DFT results

| Crystal | Space group | System | Functional | Remark | Result |
|---|---|---|---|---|---|
| In-Ga-Zn oxide (amorphous, 2:1:2 metal atomic ratio) | - | H atom (of a hydroxyl; nearest O at 0.971 and 2.15 Å; its O has Ga at 2.02 Å (which has 5 O), Ga at 2.02 Å (5 O), Zn at 2.29 Å (5 O)) at interstitial H (charge -1; as a hydroxyl; nearest metals Ga at 2.5 Å, Ga at 2.6 Å, Zn at 2.7 Å, Zn at 2.7 Å and Zn at 3.0 Å) | LAK on r²SCAN geometries | such values missed their lab check, which had only other elements; a learned potential made the glass; it may ionize in a larger cell; metals trap two of the electrons, and in HSE06 such forms are almost never as stable as charge +1; includes a lasting rearrangement of the glass | ²H quadrupole coupling C_Q (eQV_zz/h) 0.279 MHz; asymmetry ηQ of the quadrupole coupling tensor 0.07 |
| amorphous In-Ga-Zn oxide (In:Ga:Zn = 1:1:2) | - | O atom (bonded to 1 In, 1 Ga and 1 Zn; 2.96 Å from the defect) at an O vacancy holding one H (charge +1; as H on metal; the missing O was bonded to 1 In, 1 Ga and 2 Zn; nearest metals In at 2.0 Å, Zn at 2.3 Å, Zn at 2.4 Å, Ga at 2.7 Å and Zn at 3.5 Å) | LAK on r²SCAN geometries | such values missed their lab check; a learned potential made the glass; includes a lasting rearrangement of the glass | ¹⁷O NMR quadrupolar coupling parameter C_Q 2.99 MHz |
| F⁻ attack on GeF₃-H in water with cleavage of the Ge–H bond | - | 3 further explicit waters, etchant at 1 mol/L, associative path | ωB97M-V/SMD//B3LYP-D4 | this method missed its lab check | ΔE_elec of the reactant complex vs. separated reactants -12.9 kJ mol⁻¹; electronic energy of the adduct intermediate relative to the separated reactants -84.8 kJ mol⁻¹; electronic energy of the second transition state relative to the separated reactants (Ge-F forms, Ge-H breaks and 3 H transfers) 2.0 kJ/mol; electronic energy change from the isolated reactants to the product complex -110.3 kJ mol⁻¹ |
| 4H-SiC | P63mc | Be on C's site, on the quasi-cubic site of C, net spin 2 μB at charge 0 and 1 μB at charge -1 | HSE | the same atoms are lower as another defect; the spin is unsure; the carrier changes its orbital on the way; from an extrapolated curve; such barriers missed their lab check, and real ones can be far lower | classical thermal barrier for electron capture from the 1D configuration-coordinate model, starting charge state 0 0.61 eV; classical thermal barrier for hole capture from the 1D configuration-coordinate model, starting charge state -1 0.97 eV |
| the gas-phase dissociation SiH2(NMe2) → SiH(NMe2) + H | - | - | PBE0-D3(BJ)//ωB97X-D3(BJ) | not checked against measurements | dissociation energy at 0 K 2.22 eV |
| gaseous SnEt2 | - | name: diethyltin | binary-encounter-Bethe (BEB) theory on Hartree-Fock orbitals with an ωB97M-V threshold | not checked against measurements | total ionisation cross section σ_ion for 8 eV electrons 0.102 Å²; total ionisation cross section σ_ion for 10 eV electrons 0.893 Å²; total ionisation cross section σ_ion for 12 eV electrons 1.86 Å²; total ionisation cross section σ_ion for 15 eV electrons 3.55 Å²; total ionisation cross section σ_ion for 20 eV electrons 7.23 Å²; total ionisation cross section σ_ion for 30 eV electrons 12.1 Å² |
| reaction Co(cyclo[CCHCHCHCH])(Cp)* → Co(Cp)* + cyclo[CCHCHCHCH]* on Co(0001) | - | - | harmonic transition-state theory on r²SCAN+rVV10//rev-vdW-DF2 | the same calculation in rev-vdW-DF2 missed its lab check on barriers; its magnetic state may differ from rev-vdW-DF2's; the saddle has no imaginary mode on a rigid slab | lg(k_fwd/s⁻¹) at 200 °C 5.6; lg(k_fwd/s⁻¹) at 300 °C 7.0; lg(k_fwd/s⁻¹) at 400 °C 7.9 |
| OH⁻ + FeO fragmentation channel in DEA to gaseous FeO(OH) | - | - | r²SCAN-D4//ωB97X-D3(BJ) | not checked against measurements; a ground state's spin is unsure | Eth (thermochemical, 0 K) 2.18 eV |
| a shorted capacitor of polar (Pca21) Hf0.5Zr0.5O2 (001) between Si-ended MoSi2(001) electrodes | - | 8 cation planes thick, ordered alloy, tetragonal MoSi2 strained to fit the film, abrupt single-domain model, polarization counted from cubic fluorite | PBEsol on r²SCAN+rVV10 geometries | the same calculation in r2SCAN+rVV10 missed its lab check; includes any change in the interface's bonding | change in the interfacial barrier EC − EF on ferroelectric switching (P away from minus toward the electrode) -0.64 eV |
| substrate-free ZrO₂ film 5 cation layers thick, cut parallel to the (111) plane of the monoclinic P21/c crystal | - | with 3 HCl taken up on each face per 49 Å² cell | one-shot HSE06 on r²SCAN+rVV10 orbitals and geometries | not checked against measurements; sensitive to the arrangement of H | ionisation potential shift relative to the clean slab (measured from the bulk valence band maximum, averaged over the two faces) 1.14 eV |
| F on O's site in amorphous InGaZnO4 | - | at an O site originally bonded to Zn at 1.97 Å, Ga at 2.01 Å, In at 2.11 Å, In at 2.54 Å, Fermi level at the conduction band minimum, against ½F2 and ½O2 | DD-PBE0 | a learned potential made the glass; not checked against measurements; one site in one model | E_form, charge state +1 -0.71 eV |
| In-Ga-Zn oxide (amorphous, 3:2:1 metal atomic ratio) | - | O atom (bonded to 1 In and 2 Ga; to 2 In and 1 Ga without the defect; 1.73 Å from the defect) at interstitial H (charge -1; as a hydroxyl; nearest metals Ga at 2.4 Å, Zn at 2.6 Å, In at 2.7 Å, Ga at 2.8 Å and In at 2.9 Å) | HSE06 on r²SCAN geometries | such values missed their lab check; a learned potential made the glass; it may ionize in a larger cell; metals trap two of the electrons, and in HSE06 such forms are almost never as stable as charge +1 | ¹⁷O NMR quadrupolar coupling parameter C_Q -3.08 MHz |
| the gas-phase dissociative electron attachment e⁻ + GeFBr → GeF⁻ + Br | - | - | ωB97M-V//ωB97X-D3(BJ) | not checked against measurements | Eth (thermochemical, 0 K) 2.62 eV |
| Si(100)-(2×1) passivated with one H per dimer atom (two per dimer) | - | etch step (*O)(*Si)(*SiH)SiH + HCl(g) → (*O)(*Si)SiHCl + *SiH2 (HCl breaking the Si-Si dimer bond; O inserted in one of its back bonds), 1.18 nm² cell | r²SCAN+rVV10 | - | r(Si–Cl) for the newly formed bond, product 2.06 Å; r(Si–H) for the newly formed bond, product 1.48 Å |
| Fe2P-type Pt2Ge | P-62m | r2SCAN structure | r²SCAN + spin-orbit coupling | - | ρλ along the a axis at constant λ 28.4 ×10⁻¹⁶ Ω m²; (ρ₀λ)_c, constant mean free path 15.2 ×10⁻¹⁶ Ω m²; ρ×λ figure of merit (constant mean free path, from the isotropic average of the conductivity tensor) 22.0 ×10⁻¹⁶ Ω m² |
| the aqueous reaction HF + SiF(OH)2(OSiF3) → SiF4 + SiF(OH)3 | - | undissociated molecules at 1 mol/L in pure water, no explicit solvent | DLPNO-CCSD(T)/CBS//B3LYP-D4 plus ωB97M-V/SMD solvation | checked against only a few measurements; the continuum hydrates HF too weakly | free energy of reaction ΔGr (T = 25 °C) -15.8 kJ mol⁻¹ |
| OH-terminated amorphous Al₂O₃ (7.2 OH nm⁻²) | - | MoCl5 adsorbed on a full inhibitor layer of CF3C2H4SH (bound by CF3C2H4SH + OH* → C3H4SF3* + H2O; 2.7 per nm²), less one molecule per cell,, 1.11 nm² cell | r²SCAN+rVV10 | not checked against measurements; one patch of a glass that a learned potential made; the slab has a lower form | energy of molecular adsorption, with negative values meaning bound -1.94 eV |
| hydroxylated β-Ga2O3(010), with 5.8 terminal OH and 5.8 bridging OH per nm² | - | adsorbed product of the step OH* + aniline → NHPh* + H2O, coverage 0.73 per nm² | r²SCAN on r²SCAN+rVV10 geometries | the product may have lower forms | adsorbate-induced VL shift vs. the surface before adsorption 0.24 eV |
| acetic acid adsorbed on a free monolayer of MoS2 | - | coverage 0.72 per nm², intact | RPA+rSE@PBEsol//r²SCAN+rVV10 | not checked against measurements | Ead (negative values indicate attraction to the surface) -0.30 eV |
| Co + Mo system (two neutral atoms in free space) | - | lowest electronic state found, spin-unrestricted | scalar-relativistic Hartree-Fock | unlike r2SCAN's | number of unpaired electrons (nα − nβ) at r = 1 Å 5; number of unpaired electrons (nα − nβ) at r = 1.1 Å 1; number of unpaired electrons (nα − nβ) at r = 1.2 Å 1; number of unpaired electrons (nα − nβ) at r = 1.3 Å 1; number of unpaired electrons (nα − nβ) at r = 1.4 Å 1 |
| dissociation of ZrHCl₂⁻ into ZrHCl⁻ and Cl in the gas phase | - | - | ωB97M-V//ωB97X-D3(BJ) | not checked against measurements; a ground state's spin is unsure | E_diss at 0 K 5.53 eV |
| H/Mo(110) adlayer system with atomic H | - | 1.12 nm² cell | RPBE//rev-vdW-DF2 | - | E_form per adsorbate (mean, 0.9 nm⁻², H₂(g) reference) -0.58 eV; E_form per adsorbate (mean, 2.7 nm⁻², H₂(g) reference) -0.60 eV; E_form per adsorbate (mean, 5.3 nm⁻², H₂(g) reference) -0.59 eV; E_form per adsorbate (mean, 8.0 nm⁻², H₂(g) reference) -0.61 eV; E_form per adsorbate (mean, 10.7 nm⁻², H₂(g) reference) -0.60 eV; E_form per adsorbate (mean, 14.3 nm⁻², H₂(g) reference) -0.59 eV |
| zinc(II) oxide | - | Al_{Zn}-V_{Zn} complex, charge +1, spin 1, about Cs symmetry, nucleus: Zn with 4 O at 1.94 to 2.00 Å, 2.0 Å from the atom with the most spin, mean of 2 alike, the lower in isotropic coupling's size of 2 such | PBEsol on HSE06 geometries | the isotropic part lacks core polarization | ⁶⁷Zn isotropic hyperfine interaction A_iso -7.84 MHz; axial hyperfine parameter b(⁶⁷Zn) (where A∥ = a + 2b) -1.03 MHz |
| gaseous ZnMe2(py)⁺ | - | doublet, cation of: dimethyl(pyridine)zinc | ωB97X-D3(BJ) | - | Hirshfeld charge q(Zn) 0.55 e; least positive methyl ligand charge (Hirshfeld) -0.09 e; most positive methyl ligand charge (Hirshfeld) 0.14 e; Hirshfeld charge on the pyridine ligand 0.41 e; Hirshfeld spin population on the Zn atom 0.13; Hirshfeld spin population per methyl ligand (minimum value) 0.17 |